First-principles data

We ran vdW-DF-C09 on the (100) surface of RbAgO2 (C2/c) (13.1 Å film) (remark: doubtful: it includes the strain energy of another functional's geometry) and found that its specific surface energy is 0.6 J m-2. We ran r2SCAN on a (001)-oriented film of Co2Pt (thickness ~11 Å, Rh replacing the outermost Co atoms) and found that its maximum atom-resolved spin moment is 2.097 μ_B. We ran LDA on ordered Sr0.5Ca0.5IrSi (P4mm, No. 99) and found that its DOS within ~0.4 eV of EF is 0.469 states/eV per atom. When a Cu(Sn)^0 center (next to 12 Cu, 1 Sc and 3 Sn) in ScCu8Sn3 (P3m1, No. 156) (supercell size: 36 atoms) is calculated with r2SCAN, the DOS within ~0.4 eV of EF is 0.317 states/eV per atom. When PtCu (I41/amd, No. 141) is calculated with r2SCAN, the cell volume per atom is 14 Å³/atom. We ran r2SCAN+D3(BJ) on a neutral In interstitial in In4Se3S (Imm2) (32-atom cell, from the pure elements) (remark: doubtful: the cells may differ in a second way, such as a distortion that only some of them made, so their differences needn't come from the stated change) and found that its formation energy is 1.8 eV. When the (110) surface of MgSc5Ir4 (P4/mmm) (6.6 Å film) is calculated with HISS, the DOS within ~0.2 eV of EF is 0.486 states/eV per atom. We ran optB86b-vdW on a V(Sb)^0 center (site 4 of 5) in InSb5Te9 (P3m1, No. 156) (45-atom host supercell, chemical potentials taken from the elemental phases) (remark: doubtful: it includes the strain energy of another functional's geometry) and found that its formation energy is 1.7 eV.